DFT results

At the DFT (r2SCAN) level, rhombohedral intermetallic Pd₃CuAl₄ (R3) shows a real part of the dielectric constant at a wavelength of 633 nm of 0.62 and an optical dielectric constant (imaginary part, 633 nm) of 17. At the DFT (r2SCAN) level, hexagonal intermetallic Zr₃Al (P6₃/mmc) shows an unscreened Drude plasma frequency ħω_p of 2.52 eV, a smallest principal Drude plasma energy ħω_p of 2.11 eV, a lowest volume plasmon energy E_p of 15.94 eV, a percentage of solar radiation absorbed by an opaque slab of 40 %, a fraction of daylight transmitted by a 10-nm-thick film of 19 % and a spectral extent of optical hyperbolicity of 0.00 eV. According to r²SCAN+U, CrSO4·3H2O (Cc) has a ΔE_f of -1.36 eV atom⁻¹. According to DFT (r2SCAN), monoclinic intermetallic SrAu₂Sn₂ (P2₁/m) has an interband ε_2 at 3 eV of 13 and an interband ε_2 at 5 eV of 5.3. At the DFT (r2SCAN) level, A15 Zr3Au (Pm-3n) shows a mean Bader atomic volume of zirconium of 17.9 Å³ and a mean Bader atomic volume of gold of 29.8 Å³. At the DFT (r2SCAN) level, orthorhombic strontium cadmium germanide (SrCdGe) (Pnma) shows a 44 component of the elastic stiffness tensor in Voigt notation of 40.8 GPa, a 55 component of the elastic stiffness tensor in Voigt notation of 33.0 GPa and a 66 component of the elastic stiffness tensor in Voigt notation of 33.9 GPa. According to r²SCAN+rVV10, orthorhombic CdClSb (Ima2) has a shortest Cd–Cl bond length of 2.60 angstrom and a shortest Cd–Sb bond length of 2.74 angstrom. According to DFT (r2SCAN), PrMn4Al8 (I4/mmm) has a bulk elastic modulus of 91 GPa. According to r²SCAN+rVV10, monoclinic yttrium bismuth sulfide (YBiS₃) (P2₁/m) has a ΔE_f of -1.39 eV atom⁻¹. At the DFT (r2SCAN) level, cubic intermetallic Mg₃Zn₂Al (Fd-3m) shows a real part of the dielectric constant at a wavelength of 633 nm of -29 and an optical dielectric constant (imaginary part, 633 nm) of 27. At the DFT (r2SCAN) level, orthorhombic intermetallic EuYPd₂ (Amm2) shows a ΔE_f of -0.79 eV atom⁻¹. According to r²SCAN + SOC, Sn4GeSe6 (Cc) has a hole-band spin splitting of 42 meV and a spin-orbit-induced spin splitting in the conduction band of 22 meV. According to DFT (r2SCAN), triclinic strontium ruthenium nitride (Sr₅Ru₂N₇) (P-1) has a net spin moment of 0.00 μB/atom. At the hybrid DFT (HSE06) level, triclinic calcium silver copper fluoride (Ca₂AgCuF₈) (P-1) shows a computed minimum vertical gap between the valence and conduction bands of 3.46 eV. According to r²SCAN shifted to the HSE06 gap, Na3Cr3USe8 (R-3m) has an index of refraction at 589 nm for light polarized perpendicular to the c-axis of 3.36 and an index of refraction along c at a wavelength of 589 nm of 2.59. According to r²SCAN+rVV10, CsAs4O6Br (P6/mmm) has an in-plane electron effective mass m*_ab of 0.35 m0 and an electron effective mass along c of 1.1 m0. According to DFT (r2SCAN), cubic intermetallic MgZrNiPt (F-43m) has a Fermi-level DOS projected onto Zr 4d orbitals (per eV per Zr atom) of 0.60, a Fermi-level DOS projected onto Ni 3d orbitals (per eV per Ni atom) of 0.42 and a Fermi-level DOS projected onto Pt 5d orbitals (per eV per Pt atom) of 0.22. According to r²SCAN shifted to the HSE06 gap, monoclinic strontium titanium niobium oxide (Sr₃TiNb₄O₁₅) (Pc) has a n(589 nm) at 6° from c of 2.17, a n (E ∥ b, λ = 589 nm) of 2.21 and a refractive index at 589 nm nearly normal to the bc plane of 2.25. According to r²SCAN+U, triclinic yttrium bismuth manganese oxide (YBi₂MnO₆) (P1) has a 11 component of the elastic stiffness tensor in Voigt notation of 170 GPa, a 12 component of the elastic stiffness tensor in Voigt notation of 63.2 GPa, a 13 component of the elastic stiffness tensor in Voigt notation of 52.5 GPa, a 22 component of the elastic stiffness tensor in Voigt notation of 134 GPa, a 23 component of the elastic stiffness tensor in Voigt notation of 47.6 GPa and a 33 component of the elastic stiffness tensor in Voigt notation of 76.7 GPa. According to r²SCAN+rVV10, Ba12Pt5As (C2/m) has a ΔE_f of -0.71 eV atom⁻¹. At the DFT (r2SCAN) level, hexagonal tungsten iron boride (WFeB) (P-62m) shows a W 5d PDOS per atom integrated over occupied states of 4.9, an occupied W 5d band center relative to the Fermi level of -3.97 eV, a Fe 3d PDOS per atom integrated over occupied states of 6.8, an occupied Fe 3d band center relative to the Fermi level of -2.95 eV, a B 2p PDOS per atom integrated over occupied states of 2.7 and an occupied B 2p band center relative to the Fermi level of -4.78 eV. According to DFT (r2SCAN), orthorhombic intermetallic LaAu₅Al₂ (Immm) has a Fermi-level density of states of 0.36 per eV per atom. At the DFT (r2SCAN) level, tetragonal intermetallic Ca₅Pd₄In (P4/mmm) shows a mean atomic volume of 22.8 A^3/atom. According to DFT (r2SCAN), chursinite (AsHg₃O₄) has a ΔE_f of -0.82 eV atom⁻¹. At the DFT (r2SCAN) level, cubic strontium indium nitride (Sr₆In₂N) (Fm-3m) shows an In 5s PDOS per atom integrated over occupied states of 1.7, an occupied In 5s band center relative to the Fermi level of -4.86 eV, an In 5p PDOS per atom integrated over occupied states of 3.4, an occupied In 5p band center relative to the Fermi level of -0.72 eV, a N 2p PDOS per atom integrated over occupied states of 4.9 and an occupied N 2p band center relative to the Fermi level of -2.36 eV. According to DFT (r2SCAN), cubic intermetallic Ca₇Mg (Fm-3m) has a Fermi-level density of states of 1.16 per eV per atom. At the DFT (r2SCAN) level, CuSc2SeS3 (R-3m) shows a real part of the dielectric constant at a wavelength of 633 nm of 4.8 and an optical dielectric constant (imaginary part, 633 nm) of 1.2. At the DFT (r2SCAN) level, orthorhombic intermetallic Y₆Rh₅Cu (Cmmm) shows an interband ε_2 at 3 eV of 9.7 and an interband ε_2 at 5 eV of 8.8. According to r²SCAN+rVV10, triclinic copper palladium chloride (CuPdCl₄) (P-1) has a bulk elastic modulus of 20 GPa. According to DFT (r2SCAN), tetragonal intermetallic CaSc₂ (P4/nmm) has a ΔE_f of 0.11 eV atom⁻¹. According to DFT (r2SCAN), HfTa4Nb2 (Ama2) has a colour parameter L* of 83, an a* (CIELAB colour) of 1, a CIELAB b* (+ yellow, − blue) of 4 and a chroma C* of 4. According to r²SCAN + SOC, monoclinic cesium zirconium molybdenum oxide (Cs₂ZrMo₃O₁₂) (C2/c) has a r2SCAN-calculated gap including spin-orbit effects of 4.07 eV.